Computed values

Formula  Symmetry  Theory  Electron band mass [m_e]
AlAsO4  P21/c  r2SCAN+rVV10  0.45